Task: estimate the DFT (PBE) result for hexagonal palladium monoantimonide (PdSb) [P63/mmc] (hexagonal wurtzite as starting point) (remark: doubtful).
Answer: ⟨v_F⟩ 6.411 10⁵ m/s

Q: What does DFT-LDA give for orthorhombic ZnMnCdTe3 [Imm2]?
A: The atomic volume is 30.2 Å³ per atom.

Q: What does HSE06 hybrid DFT give for W2Mo2SSe7 [Pm]?
A: The theoretical direct gap E_g,dir is 1.589 eV.

Task: estimate the PBEsol+D3(BJ) result for trigonal InGaAsBi [P3m1] (lattice parameters set to InGaAsSb values).
Answer: ⟨v_F⟩ 3.435 10⁵ m/s

Task: estimate the MACE-MPA-0 (machine-learned potential) result for RuNi3Si4 [Pm].
Answer: isotropic shear modulus μ (Hill approximation) 82.66 GPa, aggregate Young's modulus Y (VRH) 213.4 GPa, Voigt-Reuss-Hill Poisson ratio ν_VRH 0.291, longitudinal acoustic velocity (polycrystalline average) 6.616 km s⁻¹, shear sound speed (polycrystalline) 3.593 km s⁻¹ and θ_D^el 512.5 K

Task: estimate the MEAM (force field) result for rhombohedral Al3Ni2Co2 [R-3m].
Answer: second-order elastic constant C44 76.04 GPa, Voigt-Reuss-Hill Poisson ratio ν_VRH 0.320, longitudinal acoustic velocity (polycrystalline average) 6.262 km s⁻¹, shear sound speed (polycrystalline) 3.223 km s⁻¹ and θ_D^el 458.6 K

Task: estimate the GLLB-SC result for orthorhombic Pb2ScSbO6 [Imm2] (-2.4% biaxial strain parallel to (100)).
Answer: directional harmonic mean hole mass ⟨1/m_h*⟩⁻¹ 0.735 m_e

Task: estimate the DFT (PBE) result for orthorhombic AgAuCu2 [Pmm2] (under biaxial strain of +1% in the (001) plane, other dimensions fixed) (remark: doubtful).
Answer: density of states N(E) averaged over approximately E_F ± 0.2 eV 0.303 states/eV per atom

Q: What does DFT (PBEsol) give for tetragonal zirconium orthogermanate (ZrGeO4) [I41/a] (under biaxial strain of +2.4% in the (110) plane, other dimensions fixed)?
A: The strain energy is 16.89 meV/atom and the average in-plane normal stress (+ tensile, − compressive) is 10.38 GPa.

Q: What does DFT (PBEsol) give for monoclinic Al2CuNi [P2/m] (under biaxial strain of +1% in the (001) plane, other dimensions fixed)?
A: The density of states N(E) averaged over approximately E_F ± 0.2 eV is 0.368 states/eV per atom, the ⟨v_F⟩ is 6.647 10⁵ m/s, the strain energy is 2.605 meV/atom and the average in-plane normal stress (+ tensile, − compressive) is 3.299 GPa.

Task: estimate the r2SCAN meta-GGA result for trigonal SnHfO4 [P-3m1].
Answer: electron band mass 0.50 m_e

Q: What does MACE-MPA-0 (machine-learned potential) give for Zr2TiSiO8 [Cmmm]?
A: The E_form is -3.12 eV/atom.